{"compound": "NTi", "space_group": "Fm-3m", "system": "atomic O_ads on the (100) face, unreconstructed, with the step along [010], on the vicinal (501) surface with terraces 10.5 Å wide, one O per 8.4 Å of step", "method": "r²SCAN+rVV10 on rescaled PBEsol geometries", "remark": "this method missed its lab check; a single point with large forces left, so relaxing it would change the energy", "binding energy to the step (from its best terrace site to its best step site, positive if it gathers at steps) [eV]": 1.55, "change in the step energy per length (on moving the O from the terrace to the step) [meV/Å]": -183, "log10 of the ratio of its best step site's occupancy to its best terrace site's (dilute Boltzmann estimate at 25 °C)": 26.2, "log10 of the ratio of its best step site's occupancy to its best terrace site's (dilute Boltzmann estimate at 200 °C)": 16.5, "log10 of the ratio of its best step site's occupancy to its best terrace site's (dilute Boltzmann estimate at 400 °C)": 11.6}